Computed values

Calculations on SrCrHO2 [P4/mmm] with r2SCAN yield a Cr quadrupolar coupling magnitude of 23.7 MHz, a highest pure quadrupole resonance frequency of chromium of 11.9 MHz, an electric field gradient (EFG) Vzz at oxygen nuclei of 6.02 ×10²¹ V/m², an EFG asymmetry parameter η at the O site of 0.84, an O quadrupolar coupling magnitude of 3.72 MHz and a highest pure quadrupole resonance frequency of oxygen of 1.01 MHz.